First-principles data

When Sc2MoO6 (Pbca, No. 61) is calculated with DFT (r2SCAN), the formation energy is -3.10 eV/atom.
When Mg2CrTiN4 (C2/m, No. 12) is calculated with DFT (r2SCAN) (remark: the magnetic order is undecided), the magnetic moment is 0.25 μB/atom.
We ran r²SCAN+U on Cs4Cu5Al3F24 (C2/m, No. 12) and found that its density is 4.42 g/cm³.
When La2CdS4 (I-42d, No. 122) is calculated with DFT (r2SCAN), the volume is 23.8 Å³/atom.
When CaLaMgTaO6 (P21, No. 4) is calculated with r²SCAN+U, the formation energy is -3.50 eV/atom.
When Au2Sc2SnS4 (Cm, No. 8) is calculated with r²SCAN+rVV10, the formation energy is -1.29 eV/atom.
When Au2RuMoO6 (P3, No. 143) is calculated with PET-OMat, harmonic, on a structure that the potential relaxed and DFT didn't, the lowest optical phonon at Γ (negative if imaginary) by a learned potential is 17 cm⁻¹, the highest phonon at Γ without the LO shift by a learned potential is 931 cm⁻¹, the lowest phonon among the waves that double the cell (negative if imaginary) by a learned potential is 7 cm⁻¹, the most imaginary phonon (negative, or 0 if there is none) by a learned potential is 0 cm⁻¹, the top of the phonon spectrum by a learned potential is 944 cm⁻¹ and the mean phonon frequency by a learned potential is 321 cm⁻¹.
When Fr2RaSrBi2 (Pmc21, No. 26) is calculated with r²SCAN+rVV10, the shear modulus is 8.2 GPa and the Young's modulus is 21.4 GPa.
We ran DFT (r2SCAN) on Pd3InSi4 (Cm, No. 8) and found that its volume is 17.2 Å³/atom.
When AgBiTeSe (R3m, No. 160) is calculated with AFQMC on cohesion (with the RPA's size correction), the cohesive energy by AFQMC is 2.85 eV per atom and the share of the cohesive energy that comes from correlation is 75 %.
When SrTiNb2N5 (Cmcm, No. 63) is calculated with DFT (r2SCAN), the density is 5.50 g/cm³, the energy above competing phases is -12 meV/atom, the cohesive energy is 6.18 eV/atom and the states at Fermi level is 0.19 per eV per atom.
We ran DFT (r2SCAN) on SrV3Si2 (P4/mmm) and found that its magnetic moment is 0.00 μB/atom.